YPtSb (F-43m), (311) surface, ending in Y over Sb, from the bulk band edges by hybrid DFT (HSE06) -> E_vac − E_VBM 2.87 eV
Y4Al2O9(0 1 1) surface (#14), outermost layer half a plane of O, subsurface half a plane of O and Al by DFT (r2SCAN) -> vertical relaxation of surface oxygen (negative towards the centre of the slab) -0.14 Å
6H-perovskite Ba3MgSb2O9, barium monovacancy (VBa), Wyckoff position 4f (1/3, 2/3, 0.09), most favorable growth conditions for the defect by r²SCAN with HSE06 band edges -> defect formation energy with EF halfway between the VBM and CBM 1.42 eV
CuCd2InS4(1 0 1) surface (#121), outermost layer half a plane of Cu, subsurface S by DFT (r2SCAN) -> calculated band gap at the surface 0.60 eV